compound & system & theory & result \\
\hline
the first transition state in the aqueous cleavage of the Mo-O bond of MoO2(OH)-OMoO2OH (a cluster model of MoO3) by HF2⁻ & 2 further explicit waters, etchant at 1 mol/L, a path on which the metal first binds the new group; at this point: Mo-F forms & B3LYP-D4/C-PCM & Mo-O distance (bond to the leaving group) 1.828 Å; magnitude of the imaginary frequency 74 cm-1; Mo-F distance (forming bond) 2.927 Å; angle between the forming bond and the bond to the leaving group 77 degrees \\
the gas-phase protolysis MoO2(acac)2 + CH3OH → MoO2(CH3O)(acac) + Hacac & Hacac: acetylacetone (enol), acac: acetylacetonate & ωB97X-D3(BJ) & Mo-O distance (reacting bond in the first reactant) 2.00 Å; Mo-O Mayer bond order (reacting bond in the first reactant) 0.95; Hirshfeld charge on the Mo in the first reactant 0.93 e; H-O distance (reacting bond in the second reactant) 0.96 Å; H-O Mayer bond order (reacting bond in the second reactant) 0.98 \\
the gas-phase protolysis MoBr4 + CH3OH → Mo(CH3O)Br3 + HBr & - & ωB97X-D3(BJ) & Mo-O distance (new bond in the first product) 1.82 Å; Mo-O Mayer bond order (new bond in the first product) 1.07; Hirshfeld charge on the Mo in the first product 0.59 e; H-Br distance (new bond in the second product) 1.42 Å; H-Br Mayer bond order (new bond in the second product) 0.99 \\